Simulation summary

ZnTe (zinc telluride), thin film exposing the (10-10) face, about 11 Å thick, with O for the outermost Te | PBE+D3 | ionization energy: 5.16 eV
TaWN2 [Pmm2], neutral Ta vacancy, 32-atom cell, from the pure elements | PBEsol | defect formation energy: 0.17 eV
ordered Bi2Se2.5Te0.5 [C2/m, No. 12] | HSE06@PBE | computed Eg (direct): 0.611 eV
Ge3Si3N8 [R-3m], neutral Si-on-Ge antisite (4-fold site), 28-atom cell | PBE | computed maximum bandgap in the neighbourhood of the Fermi energy: 2.450 eV | computed energy of the lowest unoccupied state relative to the highest occupied state: 2.450 eV
WTiO4 (tungsten titanium oxide) [I-4m2, No. 119], (100) facet, 3.9 Å film | WC (remark: doubtful: it includes the strain energy of another functional's geometry) | E_surf: 1.00 J/m²
CeCo2Si2 (cerium cobalt silicide) [I4/mmm, No. 139], (100) facet, 5.8 Å film | PBEsol | E_surf: 2.17 J/m²
Ta2Si (ditantalum silicide) [I4/mcm, No. 140], (101) facet, 9.7 Å film | PET-OMat-S (machine-learned potential) | E_surf: 2.52 J/m²
CaZnBiF [P4/nmm], (100) surface, 4.2 Å film | r2SCAN | ionization energy: 3.15 eV
orthorhombic lanthanum scandium oxide [Pnma, No. 62], (001) facet, 11.4 Å film | PBE | E_surf: 1.05 J/m²
InScAl2O6 [P21/c] | PBEsol | mean atomic volume: 10.8 Å³ per atom
WSeTe [Pm], sheet, 2 layers | LDA | electron affinity (EA): 4.01 eV
MnAs [Pnma], (100) surface, 8.1 Å film | PBEsol | mean distance to the closest neighbouring atom: 2.410 Å | slab thickness between the outermost nuclei: 8.063 Å | shortest interatomic distance: 2.370 Å